## AlPt5P in #123
PBEsol results
N(E) within ~0.2 eV of E_F: 0.146 states/eV per atom

## Sc6O in P-31m, -4.5% uniaxial strain along [0001], other dimensions held
r2SCAN results
N(E) within ~0.2 eV of E_F: 1.314 states/eV per atom
energy relative to the unstrained structure: 18.24 meV per atom
longitudinal stress in uniaxial tension (+) or compression (−): -6.476 GPa

## TiPtNiZn in #119, -0.75% axial strain in the [100] direction
LAK results
remark: doubtful: the average over energy may be far from the value at the Fermi level itself, and can even change the other way
N(E) within ~0.2 eV of E_F: 0.358 states/eV per atom

## A15 vanadium-gallium in #223, under biaxial strain of -3% in the (001) plane
LDA results
N(E) within ~0.2 eV of E_F: 1.328 states/eV per atom
energy relative to the unstrained structure: 12.83 meV per atom
mean biaxial stress (tension positive): -7.567 GPa

## SrPd2SiAs in #107
r2SCAN results
N(E) within ~0.2 eV of E_F: 0.434 states/eV per atom

## SrMgZn2 in #166, keeping the SrMgCu2 lattice
HSE06 results
N(E) within ~0.2 eV of E_F: 0.444 states/eV per atom
⟨v_F⟩: 6.292 10⁵ m/s

## ZrSiC2 in #31
PBEsol results
N(E) within ~0.2 eV of E_F: 0.202 states/eV per atom

## HfSnSe2Te2 in #12, under biaxial strain of +1% in the (100) plane
rVV10 results
N(E) within ~0.2 eV of E_F: 0.460 states/eV per atom
energy relative to the unstrained structure: 1.136 meV per atom
mean biaxial stress (tension positive): 0.624 GPa